Relaxed structures from a DFT study of interstitial Cl near the interface of amorphous Al2O3 on amorphous InGa3Zn2O8

They can include metastable forms and reference structures, such as a clean host or a free molecule. Learned potentials proposed many of the starting structures, and made any amorphous part.

A periodic cell (Al52ClGa30In10O158Zn20, charge -1), relaxed in r2SCAN:
271
Lattice="11 0 0 0 11 0 0 0 25.3497" pbc="T T T"
Ga 8.275 3.697 0.162
In 2.569 3.916 0.169
O 7.832 9.331 0.245
O 9.941 4.431 0.267
O 0.319 9.979 0.303
Zn 7.274 0.228 0.514
O 5.515 7.157 0.622
Zn 3.646 0.822 0.681
Ga 3.464 7.319 0.983
Ga 9.584 9.145 0.986
O 5.64 3.27 1.108
Ga 5.524 5.234 1.057
O 3.644 5.447 1.151
In 0.003 6.216 1.172
O 1.556 7.788 1.205
Zn 10.978 3.142 1.437
Cl 8.085 6.082 1.354
O 0.067 1.259 1.552
O 2.84 2.387 1.614
Zn 1.534 9.73 1.848
O 3.344 10.271 1.768
O 8.226 2.974 1.881
O 6.349 0.542 2.189
O 8.986 10.528 2.199
O 9.974 7.845 2.406
Ga 6.444 2.355 2.505
O 0.321 4.647 2.589
O 3.96 7.926 2.752
O 5.824 5.571 2.912
Ga 10.276 0.531 3.041
Ga 2.914 2.173 3.412
Ga 5.606 7.346 3.38
O 7.216 8.155 3.378
Zn 8.773 3.798 3.484
Zn 8.529 6.803 3.543
O 0.451 10.034 3.538
Ga 3.862 10.042 3.497
In 7.261 10.196 3.51
O 4.726 2.635 3.783
Zn 4.663 4.59 3.974
O 1.06 6.878 4.026
Ga 10.89 8.27 3.967
O 2.874 0.527 4.151
O 9.976 1.951 4.243
O 7.217 2.527 4.218
Ga 1.231 4.955 4.161
Zn 2.907 7.263 4.374
O 1.78 3.07 4.537
O 5.403 9.983 4.481
O 8.777 5.281 4.622
O 3.083 5.307 4.795
O 2.94 9.094 5.046
O 8.631 10.751 5.019
Zn 1.601 10.558 5.127
O 5.032 7.362 5.194
Ga 8.366 1.566 5.336
Ga 5.594 2.504 5.484
O 9.948 8.033 5.522
O 5.878 4.348 5.712
Zn 10.772 2.941 5.836
O 0.537 4.74 5.912
Ga 4.589 9 6.019
O 6.727 1.275 6.344
Zn 4.772 5.936 6.399
In 2.489 3.873 6.522
In 7.753 4.959 6.49
O 8.89 2.881 6.596
Zn 10.7 6.38 6.562
O 4.109 2.464 6.696
In 9.083 9.561 6.701
O 0.514 10.332 6.651
O 4.55 10.536 7.097
O 7.055 9.181 7.256
O 0.992 2.444 7.436
O 1.33 7.102 7.423
Ga 6.343 10.85 7.473
O 9.194 5.881 7.605
O 6.25 6.136 7.671
Ga 0.856 8.788 7.724
Zn 1.527 0.571 7.779
O 3.642 5.132 7.78
O 4.157 8.13 7.85
O 8.825 0.22 8.141
Ga 4.471 1.939 8.412
O 10.119 8.824 8.439
In 8.02 2.187 8.491
Zn 2.851 6.751 8.686
O 6.114 1.166 8.829
O 7.125 4.048 8.803
In 6.146 7.871 8.844
O 1.977 9.659 8.847
Ga 3.846 9.84 8.759
O 3.152 0.813 8.944
Ga 5.385 4.875 8.889
Ga 0.358 2.742 9.183
Zn 8.834 5.098 9.308
O 9.637 3.227 9.552
O 0.221 0.905 9.745
O 4.524 3.317 9.651
O 5.465 9.709 9.727
O 1.606 3.943 9.827
Ga 9.581 10.937 9.834
Ga 9.51 7.889 9.883
O 4.866 6.311 9.994
O 7.773 7.376 10.024
Zn 1.889 0.092 10.382
O 10.036 6.234 10.47
Zn 6.301 0.24 10.63
O 8.211 1.007 10.617
O 2.058 6.947 10.583
Ga 3.094 3.329 10.8
O 9.826 9.456 10.981
In 0.759 5.384 11.199
O 2.983 9.799 11.271
O 2.464 1.744 11.532
In 9.183 2.579 11.695
Zn 7.893 6.309 11.731
Ga 4.472 6.34 11.789
Ga 2.205 8.281 11.874
O 3.531 4.659 12.033
O 5.301 1.014 12.098
O -0.001 3.536 12.073
O 8.17 4.425 12.104
O 6.114 6.856 12.44
Zn 3.672 0.13 12.521
O 10.301 1.026 12.814
Ga 1.076 1.512 12.789
Ga 9.874 9.088 12.834
O 3.51 7.469 12.96
O 8.534 7.81 12.988
O 0.652 8.324 12.99
O 0.703 5.637 13.299
Ga 6.194 1.839 13.429
O 1.97 0.008 13.49
Ga 6.77 8.209 13.548
O 8.039 2.09 13.629
O 5.986 3.65 13.676
Al 0.174 4.056 13.845
Zn 4.097 4.088 13.753
Al 7.827 4.072 13.807
O 6.588 10.005 13.775
O 1.389 2.769 14.027
Al 0.739 7.062 14.271
O 9.723 9.995 14.43
Ga 9.453 0.91 14.578
O 9.542 4.022 14.568
O 7.506 5.576 14.78
Al 3.775 7.493 14.815
O 4.216 5.681 14.985
O 5.537 1.325 15.13
O 5.792 7.581 15.091
O 3.423 9.292 15.089
Al 2.042 10.441 15.14
O 2.123 6.815 15.273
O 10.365 7.257 15.319
Al 6.498 10.804 15.318
O 3.321 3.409 15.504
Al 5.887 5.754 15.611
Al 8.807 6.457 15.696
O 10.571 1.896 15.849
Al 1.506 2.494 15.803
O 0.85 4.287 15.837
Al 2.557 5.122 15.832
O 8.093 0.334 15.908
Al 9.978 8.967 15.935
O 2.316 0.935 16.024
O 0.706 9.624 16.029
O 8.301 8.176 16.073
Al 4.818 2.667 16.161
Al 9.85 3.543 16.358
O 5.849 4.093 16.474
O 5.783 9.758 16.515
Al 6.637 8.171 16.733
Al 4.116 9.33 16.756
O 8.157 2.838 16.916
O 9.049 5.159 16.91
O 4.101 7.61 16.987
O 6.742 6.326 17.17
Al 7.384 4.388 17.338
Al 8.033 1.181 17.474
O 4.367 1.894 17.636
O 2.656 5.281 17.576
O 2.924 10.171 17.609
O 1.622 2.561 17.748
Al 1.185 9.598 17.77
Al 2.738 0.995 17.895
Al 2.932 6.953 18.126
O 10.271 9.1 18.111
O 10.4 3.46 18.181
O 1.477 7.937 18.246
O 6.617 0.559 18.315
Al 1.291 4.327 18.331
O 9.458 0.819 18.458
Al 0.011 1.804 18.537
O 6.957 8.486 18.453
O 0.976 0.211 18.563
O 0.215 5.718 18.56
Al 9.573 5.037 18.941
Al 7.34 6.793 18.929
Al 10.839 7.41 18.988
O 7.623 4.692 19.066
O 9.081 6.823 19.091
Al 5.194 1.469 19.168
Al 9.557 10.261 19.334
Al 6.453 9.956 19.413
O 4.755 9.269 19.527
O 3.434 0.877 19.64
O 3.559 6.76 19.738
O 1.984 4.237 20.036
O 6.033 6.352 20.033
O 6.02 2.785 20.098
O 8.066 10.114 20.203
O 0.556 1.909 20.253
Al 6.201 4.593 20.441
Al 1.108 0.152 20.461
O 5.695 0.318 20.553
Al 4.987 7.772 20.56
O 2.176 9.701 20.562
Al 3.877 10.393 20.644
O 9.904 4.687 20.688
O 0.256 7.441 20.715
Al 3.044 5.472 20.795
O 10.552 10.321 20.753
Al 1.409 3.045 21.253
O 4.468 4.537 21.294
Al 6.63 1.573 21.449
O 6.392 8.575 21.384
Al 1.825 8.139 21.533
Al 0.207 5.771 21.638
O 8.315 2.112 21.665
Al 8.84 3.875 21.829
O 3.728 8.238 21.84
O 7.287 4.77 21.903
O 1.98 6.301 21.908
Al 7.711 9.555 21.862
O 2.81 2.372 22.15
O 1.123 0.375 22.254
O 0.702 4.106 22.412
Al 4.254 3.296 22.521
O 4.003 10.892 22.478
Al 10.723 10.175 22.574
O 7.099 0.052 22.741
O 9.199 9.034 22.705
O 5.735 2.369 22.765
Al 2.587 0.803 23.022
O 10.121 5.997 23.027
O 0.904 8.825 23.045
Al 6.7 5.688 23.329
O 5.14 6.367 23.28
Al 8.783 1.636 23.38
O 9.386 3.365 23.447
Al 4.306 7.862 23.446
Al 5.46 10.761 23.498
Al 9.387 7.465 23.572
O 10.086 0.495 23.816
O 7.68 7.07 23.923
Al 10.949 4.236 24.057
O 5.516 9.084 24.07
O 4.144 3.454 24.266
O 6.749 4.439 24.63
O 2.988 8.031 24.614
O 2.219 0.558 24.693
Al 5.786 2.659 24.66
O 7.673 1.924 24.797
Al 1.166 8.434 24.794
O 5.295 0.845 24.91
O 0.735 2.705 24.857
O 1.168 5.343 24.945
Al 6.679 8.107 25.023
Al 0.482 0.87 25.136
O 10.324 7.777 25.065

A periodic cell (Al52ClGa30In10O158Zn20, charge +1), relaxed in r2SCAN:
271
Lattice="11 0 0 0 11 0 0 0 25.3497" pbc="T T T"
O 7.897 9.31 0.206
In 2.536 3.933 0.304
O 0.34 10.011 0.254
Zn 7.426 0.185 0.682
Zn 3.614 0.792 0.66
Cl 8.998 5.787 0.695
O 5.699 7.152 0.718
Ga 3.592 7.379 0.948
Ga 9.634 9.133 0.944
Ga 5.645 5.219 1.06
O 3.727 5.488 1.072
O 5.797 3.181 1.16
O 1.674 7.939 1.216
O 9.004 3.046 1.531
Zn 10.945 2.992 1.593
In 0.409 6.371 1.569
O 0.323 1.097 1.683
O 2.969 2.397 1.67
O 3.361 10.228 1.709
O 7.832 5.513 1.854
Zn 1.495 9.947 1.857
O 8.965 10.573 2.129
O 6.238 0.375 2.197
O 9.915 7.829 2.415
O 0.64 4.511 2.505
Ga 6.008 2.128 2.623
O 3.976 7.907 2.746
O 5.767 5.509 2.944
Ga 10.27 0.477 3.091
Zn 8.485 3.914 3.181
O 7.213 8.1 3.243
Ga 2.785 2.078 3.447
Ga 5.606 7.298 3.382
Ga 3.849 9.919 3.439
Zn 8.486 6.758 3.506
O 0.409 9.97 3.565
In 7.239 10.115 3.557
O 0.995 6.79 3.801
O 4.629 2.541 3.885
O 7.311 2.512 3.86
Zn 4.629 4.546 4.027
Ga 10.844 8.241 4.002
O 2.833 0.404 4.092
Ga 1.237 4.823 4.209
O 10.027 1.882 4.274
Zn 2.857 7.183 4.316
O 8.738 5.228 4.546
O 5.364 9.86 4.466
O 1.766 2.977 4.647
O 3.032 5.271 4.799
O 2.883 8.983 5.013
O 8.643 10.739 4.961
Ga 8.314 1.602 5.162
O 5.027 7.284 5.182
Zn 1.593 10.484 5.153
Ga 5.405 2.454 5.621
O 9.976 8.01 5.571
O 5.856 4.246 5.7
Zn 10.703 2.893 5.872
O 0.488 4.714 5.921
Ga 4.517 8.916 6.007
O 6.63 1.176 6.054
In 7.754 4.919 6.434
Zn 4.764 5.895 6.421
O 8.762 2.853 6.519
Zn 10.694 6.363 6.639
In 2.396 3.867 6.655
In 9.134 9.618 6.706
O 0.513 10.304 6.674
O 3.99 2.428 6.801
O 4.486 10.498 7.037
O 7.09 9.215 7.219
Ga 6.28 10.843 7.322
O 1.354 7.075 7.415
O 0.929 2.43 7.482
O 9.175 5.805 7.586
O 6.265 6.098 7.645
Zn 1.487 0.556 7.837
O 3.644 5.111 7.796
O 4.169 8.104 7.826
Ga 0.861 8.754 7.754
O 8.925 0.26 8.118
O 10.119 8.793 8.437
Ga 4.462 1.93 8.506
In 8.054 2.183 8.484
O 6.143 1.157 8.683
Zn 2.883 6.746 8.708
Ga 3.843 9.833 8.746
O 7.124 4.023 8.847
In 6.175 7.873 8.796
Ga 5.42 4.868 8.921
O 1.98 9.641 8.86
O 3.162 0.775 8.984
Ga 0.359 2.747 9.256
Zn 8.801 5.111 9.324
O 9.627 3.224 9.546
O 4.55 3.318 9.704
O 5.472 9.706 9.681
O 0.248 0.904 9.786
O 1.64 3.966 9.797
Ga 9.602 10.942 9.835
Ga 9.505 7.899 9.904
O 4.872 6.323 9.977
O 7.776 7.343 9.995
Zn 1.908 0.098 10.434
O 10.05 6.238 10.442
Zn 6.311 0.222 10.577
O 8.2 0.997 10.584
O 2.081 6.983 10.575
Ga 3.1 3.363 10.831
O 9.827 9.466 10.982
In 0.787 5.428 11.16
O 3.014 9.812 11.29
O 2.471 1.789 11.563
In 9.149 2.571 11.681
Zn 7.893 6.318 11.744
Ga 4.484 6.37 11.78
Ga 2.22 8.303 11.889
O 5.322 1.026 12.046
O 0.001 3.537 11.964
O 3.519 4.706 12.04
O 8.206 4.442 12.118
O 6.122 6.882 12.428
Zn 3.704 0.146 12.534
O 10.311 1.084 12.832
Ga 1.095 1.557 12.826
Ga 9.884 9.098 12.841
O 3.519 7.479 12.962
O 8.539 7.83 12.973
O 0.664 8.334 12.992
O 0.66 5.644 13.275
Ga 6.191 1.862 13.393
O 1.982 0.051 13.488
Ga 6.776 8.236 13.539
O 8.037 2.113 13.619
O 5.99 3.674 13.648
Al 0.08 4.059 13.683
Zn 4.113 4.134 13.755
Al 7.829 4.083 13.816
O 6.591 10.033 13.756
O 1.305 2.858 14.071
Al 0.738 7.059 14.266
O 9.741 10.02 14.426
Ga 9.465 0.936 14.59
O 9.565 4.031 14.575
O 7.521 5.593 14.779
Al 3.778 7.5 14.814
O 4.238 5.702 14.999
O 5.535 1.353 15.099
O 5.807 7.608 15.083
O 3.412 9.307 15.063
Al 2.035 10.463 15.131
O 2.126 6.793 15.257
O 10.371 7.273 15.317
Al 6.506 10.839 15.294
O 3.32 3.427 15.489
Al 5.907 5.78 15.615
Al 8.813 6.479 15.706
Al 1.481 2.509 15.839
O 8.099 0.359 15.899
O 10.574 1.903 15.888
Al 2.585 5.127 15.864
Al 9.99 8.984 15.93
O 2.319 0.952 16.017
O 0.717 9.638 16.031
Al 4.827 2.693 16.145
O 0.88 4.282 16.113
O 8.311 8.204 16.066
Al 9.893 3.579 16.384
O 5.87 4.113 16.469
O 5.79 9.803 16.501
Al 6.641 8.208 16.714
Al 4.122 9.369 16.709
O 8.178 2.863 16.916
O 9.065 5.184 16.916
O 4.119 7.653 16.971
O 6.759 6.359 17.168
Al 7.405 4.407 17.339
Al 8.065 1.208 17.46
O 4.382 1.919 17.625
O 2.722 5.313 17.602
O 2.952 10.186 17.617
O 1.631 2.526 17.79
Al 1.204 9.605 17.767
Al 2.754 1.008 17.893
Al 2.967 6.986 18.122
O 10.282 9.097 18.11
O 10.385 3.459 18.231
Al 1.276 4.345 18.218
O 1.493 7.943 18.241
O 6.635 0.607 18.313
O 6.968 8.535 18.435
O 9.455 0.812 18.48
Al 0.018 1.804 18.549
O 0.984 0.199 18.579
O 0.215 5.72 18.611
Al 7.362 6.838 18.904
Al 9.574 5.039 18.992
Al 10.853 7.421 18.981
O 7.634 4.722 19.073
O 9.094 6.842 19.122
Al 5.205 1.516 19.159
Al 9.563 10.243 19.334
Al 6.487 10.046 19.351
O 3.486 0.898 19.643
O 4.835 9.329 19.601
O 3.594 6.807 19.737
O 1.993 4.246 19.995
O 6.07 6.409 20.035
O 6.03 2.872 20.076
O 8.065 10.061 20.216
O 0.558 1.894 20.267
Al 6.232 4.67 20.443
Al 1.107 0.145 20.459
O 5.782 0.412 20.593
Al 5.017 7.803 20.579
O 2.206 9.716 20.564
Al 3.059 5.479 20.737
O 0.279 7.465 20.712
Al 3.889 10.428 20.655
O 9.871 4.705 20.767
O 10.554 10.319 20.758
Al 1.448 3.048 21.193
O 4.488 4.592 21.322
Al 6.598 1.768 21.405
Al 1.858 8.135 21.518
Al 0.231 5.792 21.586
O 6.37 8.505 21.568
O 3.733 8.221 21.844
O 8.305 2.167 21.861
O 1.996 6.272 21.885
Al 7.732 9.47 21.855
Al 8.855 3.922 21.986
O 7.282 4.783 21.951
O 2.835 2.405 22.14
O 1.142 0.373 22.26
O 0.703 4.056 22.394
O 4.023 10.901 22.482
Al 4.234 3.375 22.573
Al 10.771 10.155 22.561
O 9.246 9.019 22.684
O 5.719 2.421 22.8
O 7.193 10.97 22.846
Al 2.606 0.839 23.004
O 0.959 8.828 23.036
O 10.265 6.036 23.066
Al 8.509 1.161 23.354
Al 6.709 5.705 23.37
O 5.149 6.359 23.409
Al 4.335 7.867 23.427
Al 5.467 10.745 23.519
Al 9.469 7.49 23.577
O 9.328 3.709 23.732
O 10.059 0.458 23.809
O 7.734 7.078 23.913
Al 0.038 4.306 23.987
O 5.497 9.09 24.13
O 4.086 3.446 24.336
O 3.022 8.006 24.598
O 2.179 0.723 24.677
Al 5.702 2.607 24.705
O 6.722 4.456 24.714
O 7.62 1.79 24.787
Al 1.205 8.473 24.79
O 5.223 0.845 24.892
O 0.504 2.776 24.999
Al 6.714 8.125 24.993
Al 0.445 0.887 25.148
O 10.415 7.819 25.059
O 0.983 5.29 25.156
Ga 8.296 3.494 25.278

A periodic cell (Al52ClGa30In10O158Zn20, net moment 1 μB), relaxed in r2SCAN:
271
Lattice="11 0 0 0 11 0 0 0 25.3497" pbc="T T T"
Ga 8.353 3.654 0.051
O 9.852 4.839 0.236
In 2.51 3.91 0.261
O 7.886 9.325 0.252
O 0.33 10.007 0.277
Zn 7.482 0.252 0.63
Zn 3.637 0.792 0.663
O 5.616 7.174 0.72
Ga 5.559 5.202 0.994
Ga 3.511 7.343 0.974
Ga 9.625 9.13 0.98
O 3.692 5.463 1.108
O 5.789 3.21 1.164
O 1.609 7.848 1.217
In 0.151 6.286 1.261
Cl 8.157 5.951 1.511
O 2.978 2.391 1.637
Zn 10.753 3.095 1.576
O 0.271 1.194 1.672
O 8.768 2.932 1.723
O 3.356 10.233 1.729
Zn 1.514 9.84 1.842
O 6.29 0.413 2.17
O 8.987 10.576 2.158
O 9.999 7.855 2.397
O 0.606 4.597 2.452
Ga 6.072 2.159 2.61
O 3.982 7.902 2.754
O 5.847 5.49 2.878
Ga 10.298 0.508 3.071
Zn 8.427 3.953 3.283
Ga 5.637 7.277 3.32
O 7.247 8.097 3.309
Ga 2.798 2.092 3.408
Ga 3.859 9.944 3.458
In 7.256 10.131 3.514
O 0.459 10.007 3.561
O 4.64 2.554 3.846
Zn 8.616 6.961 3.923
Ga 10.953 8.253 3.942
O 7.226 2.515 4.018
Zn 4.671 4.555 3.968
O 1.063 6.819 3.973
O 2.866 0.441 4.119
Ga 1.247 4.883 4.143
O 10.017 1.844 4.317
Zn 2.918 7.191 4.351
O 5.393 9.906 4.46
O 1.748 3.003 4.571
O 8.669 5.229 4.629
O 3.08 5.242 4.785
O 2.926 9.016 5.027
O 8.598 10.715 5.001
Ga 8.33 1.571 5.225
O 5.056 7.289 5.153
Zn 1.623 10.508 5.157
O 9.834 7.954 5.396
Ga 5.478 2.46 5.556
O 5.844 4.273 5.697
Zn 10.72 2.908 5.836
O 0.505 4.707 5.878
Ga 4.577 8.927 5.991
O 6.668 1.21 6.184
Zn 4.752 5.896 6.393
In 7.722 4.881 6.517
O 8.804 2.841 6.564
In 2.433 3.845 6.556
Zn 10.69 6.326 6.596
O 0.485 10.253 6.639
O 4.031 2.421 6.743
In 9.1 9.56 6.686
O 4.516 10.489 7.046
O 7.059 9.172 7.226
O 0.949 2.417 7.45
O 1.341 7.053 7.379
Ga 6.304 10.828 7.38
O 9.178 5.829 7.598
O 6.231 6.098 7.657
Ga 0.86 8.727 7.738
Zn 1.45 0.53 7.808
O 3.627 5.095 7.776
O 4.149 8.092 7.822
O 8.869 0.199 8.142
O 10.103 8.709 8.371
Ga 4.446 1.913 8.453
In 8.035 2.155 8.493
O 6.117 1.14 8.745
Zn 2.855 6.715 8.695
Ga 3.831 9.818 8.725
O 7.113 4.016 8.786
In 6.14 7.855 8.818
O 1.961 9.629 8.842
O 3.138 0.764 8.94
Ga 5.377 4.851 8.897
Ga 0.355 2.734 9.208
Zn 8.816 5.085 9.322
O 9.628 3.212 9.554
O 0.229 0.887 9.746
O 4.523 3.295 9.673
O 5.447 9.693 9.693
O 1.606 3.942 9.824
Ga 9.488 7.87 9.868
Ga 9.572 10.949 9.858
O 4.847 6.296 9.985
O 7.755 7.343 10.001
Zn 1.898 0.081 10.399
O 10.021 6.223 10.469
Zn 6.279 0.223 10.593
O 8.187 1.011 10.603
O 2.038 6.943 10.567
Ga 3.085 3.331 10.819
O 9.822 9.441 10.95
In 0.746 5.382 11.202
O 2.984 9.785 11.275
O 2.455 1.742 11.529
In 9.167 2.581 11.704
Zn 7.883 6.31 11.738
Ga 4.47 6.337 11.788
Ga 2.196 8.27 11.868
O 3.525 4.662 12.04
O 5.298 1.003 12.075
O 10.993 3.531 12.07
O 8.158 4.425 12.104
O 6.106 6.868 12.432
Zn 3.673 0.116 12.529
O 10.291 1.021 12.798
Ga 1.068 1.511 12.789
Ga 9.87 9.086 12.818
O 3.498 7.46 12.956
O 8.52 7.824 12.968
O 0.642 8.318 12.98
O 0.693 5.633 13.298
Ga 6.183 1.834 13.415
O 1.962 0.008 13.487
Ga 6.759 8.219 13.546
O 8.03 2.086 13.623
O 5.978 3.646 13.67
Al 0.166 4.053 13.849
Zn 4.093 4.092 13.763
Al 7.816 4.074 13.811
O 6.576 10.014 13.776
O 1.38 2.766 14.03
Al 0.73 7.059 14.268
O 9.718 9.999 14.413
Ga 9.445 0.913 14.573
O 9.532 4.018 14.568
O 7.498 5.583 14.78
Al 3.764 7.492 14.811
O 4.211 5.685 14.991
O 5.529 1.332 15.124
O 5.785 7.59 15.09
O 3.406 9.291 15.084
Al 2.026 10.444 15.139
O 2.114 6.814 15.272
O 10.352 7.261 15.311
Al 6.492 10.814 15.319
O 3.312 3.413 15.51
Al 5.881 5.763 15.617
Al 8.796 6.463 15.705
O 10.562 1.895 15.85
Al 1.501 2.494 15.807
O 0.838 4.286 15.839
Al 2.547 5.124 15.84
O 8.091 0.335 15.911
Al 9.969 8.973 15.914
O 2.31 0.932 16.03
O 0.692 9.631 16.036
O 8.295 8.188 16.074
Al 4.815 2.672 16.163
Al 9.85 3.548 16.361
O 5.847 4.1 16.478
O 5.772 9.773 16.519
Al 6.626 8.184 16.733
Al 4.104 9.337 16.742
O 8.156 2.844 16.924
O 9.046 5.164 16.916
O 4.102 7.619 16.992
O 6.74 6.339 17.173
Al 7.379 4.393 17.347
Al 8.044 1.188 17.474
O 4.365 1.903 17.643
O 2.648 5.285 17.585
O 2.928 10.17 17.624
O 1.619 2.564 17.755
Al 1.179 9.601 17.779
Al 2.737 0.997 17.902
Al 2.937 6.958 18.133
O 10.279 9.105 18.143
O 10.397 3.463 18.192
O 1.478 7.937 18.249
O 6.619 0.584 18.323
Al 1.291 4.328 18.348
O 9.454 0.819 18.477
Al 0.009 1.806 18.549
O 6.952 8.507 18.453
O 0.98 0.215 18.576
O 0.214 5.717 18.596
Al 9.563 5.042 18.948
Al 7.341 6.811 18.926
Al 10.838 7.42 18.991
O 7.615 4.707 19.075
O 9.081 6.832 19.09
Al 5.188 1.501 19.183
Al 6.462 10.007 19.381
Al 9.555 10.259 19.357
O 4.79 9.294 19.579
O 3.44 0.893 19.656
O 3.571 6.77 19.745
O 6.009 2.825 20.116
O 1.988 4.24 20.058
O 6.049 6.382 20.053
O 8.055 10.089 20.218
O 0.564 1.914 20.263
Al 1.11 0.155 20.472
Al 6.207 4.628 20.468
O 5.715 0.358 20.574
Al 5.007 7.793 20.589
O 2.189 9.71 20.579
O 9.878 4.704 20.706
O 0.253 7.457 20.721
Al 3.885 10.418 20.663
Al 3.052 5.484 20.801
O 10.547 10.34 20.78
Al 1.411 3.045 21.269
O 4.48 4.584 21.352
Al 6.619 1.637 21.456
Al 1.83 8.14 21.54
O 6.382 8.55 21.515
Al 0.2 5.776 21.6
O 8.319 2.159 21.695
Al 8.839 3.91 21.886
O 7.285 4.801 21.947
O 1.962 6.284 21.91
O 3.726 8.211 21.857
Al 7.716 9.553 21.886
O 2.822 2.419 22.186
O 1.139 0.392 22.266
O 0.632 4.069 22.422
O 4.013 10.9 22.503
Al 4.255 3.354 22.598
Al 10.737 10.19 22.595
O 9.212 9.036 22.731
O 7.149 0.091 22.772
O 5.742 2.414 22.801
Al 2.601 0.838 23.028
O 10.145 5.993 23.026
O 0.926 8.84 23.05
Al 8.706 1.57 23.381
Al 6.713 5.71 23.379
O 5.156 6.386 23.403
Al 4.337 7.895 23.454
Al 5.487 10.778 23.524
O 9.282 3.41 23.579
Al 9.419 7.47 23.601
O 10.078 0.524 23.832
Al 10.914 4.383 24.04
O 7.725 7.054 23.998
O 5.536 9.107 24.114
O 4.138 3.462 24.354
O 3.021 8.062 24.622
O 2.169 0.743 24.699
Al 5.776 2.615 24.708
O 6.736 4.47 24.708
O 7.639 1.881 24.82
Al 1.194 8.463 24.797
O 5.244 0.858 24.906
O 1.196 5.367 24.935
O 0.49 2.819 25.02
Al 6.706 8.13 25.044
O 10.382 7.781 25.072
Al 0.441 0.929 25.184
